crystal  system  method  remark  result
Sr-site-substituted SrTiO3 in the perovskite structure (1 Ba per 4 f.u.)  (110) film at -2% biaxial strain, space group Pmm2, pseudocubic axes a ≤ b  r²SCAN+rVV10  not checked against measurements; for one orientation of the dopants; its symmetry isn't settled  lattice constant a 3.912 Å; lattice constant b 3.912 Å; lattice constant c 3.846 Å; volume per formula unit 58.82 Å³; mean bond angle at the anions that join octahedra 175.5 degrees; largest deviation of a cell angle from 90° 1.9 degrees
wurtzite AlN (0001) film sandwiched between short-circuited SrO-terminated SrIrO3(001) electrodes  film thickness 8 cation planes, cubic perovskite SrIrO3 electrodes strained to the film, sharp interfaces, single domain  spin-polarized r²SCAN+rVV10 on geometries relaxed without spin  the same calculation in r2SCAN+rVV10 missed its lab check; an electrode reconstructed; carriers spilled into the film in r2SCAN+rVV10, so barriers and fields reflect a pinned band edge, not the interface; includes any change in the interface's bonding  change in the electron barrier on polarization switching (pointing away from the electrode minus toward it) 3.02 eV
the reaction hfac* → CF3C(O)CC(CF3)O* + H* on Al-terminated θ-CuAl2(001)  hfac: hexafluoroacetylacetonate  optB88-vdW//rev-vdW-DF2  the same calculation in rev-vdW-DF2 missed its lab check; the surface itself rearranges; the saddle has no imaginary mode on a rigid slab; a much lower path may exist  activation barrier from the adsorbed reactant 2.20 eV
wurtzite-structure AlN with 16.7% of its cation sites occupied by Y  cell and ions relaxed to zero stress, single Al40Y8N48 SQS cell  GGA-PBEsol  -  longitudinal sound speed along c at open circuit 8.97 km/s
isolated B⁰–Cl⁰ atom pair  most stable electronic state found, E = 0 for the dissociated atoms  scalar-relativistic CCSD(T)  not checked against measurements  interaction energy (1.3 Å apart) -0.908 eV; interaction energy (1.4 Å apart) -3.214 eV
β-Si3N4(0001) functionalized with NH2 at 6.0/nm² and NH at 6.0/nm²  band of the rock of NH2 bonded to Hf and Si (mixed with the twist of NH2 bonded to Hf and Si; one mode per cell) at the reacting site after the step N-H* + Hf(OMe)4 → N-Hf(OMe)3* + MeOH, cell covering 1.5 square nanometres  GGA-PBEsol  not checked against measurements; the product may have lower forms; less sure, as it couples to atoms that were held; rough, from few k-points  infrared intensity (per cell, summed over both in-plane directions) 290 km/mol
the gas-phase dissociative electron attachment e⁻ + CoBr(CO)3 → Co(CO)3 + Br⁻  -  B2GP-PLYP-D3(BJ)//ωB97X-D3(BJ)  not checked against measurements; a ground state's spin is unsure; spin-contaminated  thermochemical threshold energy at 0 K 0.01 eV
single Li adatom on a free-standing pristine 1H-MoSe2 monolayer  -  r²SCAN+rVV10  not checked against measurements  barrier to pass through the sheet from where it lands 2.74 eV